Simulation summary

[r2SCAN ΔSCF on r2SCAN+rVV10 geometries] chlorine-passivated monoclinic HfO2(-111), 2.3 terminal + 6.9 bridging Cl per nm², surface Hf atom (bonded to 5 O and Cl, and to F of the adsorbate; 2.8 Å below the adsorbate-free surface's top heavy atom) beside reacted HF (split into F (on Hf) and H (on Cl)), coverage 0.76 per nm² (remark: its lab check passed, but had no case like this; other products may be lower; less sure for a transition metal in a compound): ΔBE(Hf 4f7/2) vs. the substrate peak = 0.11 eV, initial-state part of BE(Hf 4f7/2) − BE(substrate Hf 4f7/2) = 0.02 eV, Hf 4f7/2 XPS shift due to final-state effects, measured from the substrate's own peak = 0.09 eV
[HSE] GaP, N_P-Si_Ga associate, charge 0, spin 1/2, about Cs symmetry, nucleus: Ga with 4 P at 2.35 to 2.42 Å, 4.08 Å from the atom with the most spin (remark: probably depends on the cell's size): atomic spin population (Voronoi partitioning) = 0.014 electrons, N_s↑ − N_s↓ in the atom's PAW sphere = 0.005 electrons, p-projected spin magnetization within the atom's PAW sphere = 0.005 electrons, d-orbital spin population in the atom's PAW sphere = 0.002 electrons
[r²SCAN] Ge, B_Ge-P_Ge associate, at the measured lattice, charge 0, C3v symmetry, atom: the defect's B, with 1 P and 3 Ge as neighbours: largest eigenvalue of the on-site force-constant matrix (all other atoms held fixed) = 10.3 eV/Å², second-largest eigenvalue of the single-atom Hessian (all other atoms frozen) = 10.3 eV/Å², minimum principal value of the onsite force-constant tensor Φ_ii (all other atoms clamped) = 9.12 eV/Å²
[r²SCAN] a-InZnO (In:Zn = 5:1), O atom (bonded to 2 In and 1 Zn; 3.82 Å from the defect) at an O vacancy holding one H (charge -1; as H on metal; the missing O was bonded to 4 In; nearest metals In at 2.0 Å, In at 2.2 Å, In at 2.3 Å, In at 2.4 Å and Zn at 3.3 Å) (remark: such values missed their lab check; a learned potential made the glass; it may ionize in a larger cell; metals trap two of the electrons, and in HSE06 such forms are almost never as stable as charge +1): C_Q (e²qQ/h) of ¹⁷O = 4.49 MHz, quadrupolar asymmetry parameter η_Q = 0.52